PET-MAD-S 1.6 (machine-learned potential) predicts that orthorhombic Mg2CdSc6Zn3 (space group Cmmm) has a transverse acoustic velocity vT in polycrystalline form of 2.990 km s⁻¹ and an elastic Debye temperature θD of 361.2 K.
PBEsol gives Pb2Zn2Se3Te (space group Pm) a transverse acoustic velocity vT in polycrystalline form of 1.629 km s⁻¹ and an elastic Debye temperature θD of 178.9 K.